DFT results

Task: estimate the linear response in r2SCAN result for Sc3GeN2 (P63/mmc).
Answer: electron-phonon coupling λ 0.41

Task: estimate the linear response in r2SCAN result for AgCu7 (Fm-3m).
Answer: electron-phonon coupling λ 0.14

Q: What does linear response in r2SCAN give for CoYSi2 (Cmcm)?
A: The electron-phonon coupling λ is 0.48.

Task: estimate the linear response in r2SCAN result for Nb7BaO9 (P4/mmm).
Answer: electron-phonon coupling λ 0.30